RPBE on r²SCAN+rVV10 geometries predicts that individual Ta atom on a free-standing 1H-WSe$_{2}$ monolayer in which O occupies one Se site of the upper Se plane (remark: the same calculation in r2SCAN+rVV10 missed its lab check; a lower state that displaces an atom of the sheet isn't counted) has an E$_{b}$ at the lowest-energy site, relative to the free atom (positive = bound) of 2.94 eV and an energy at the most stable site relative to an adatom on the pristine sheet of -1.75 eV.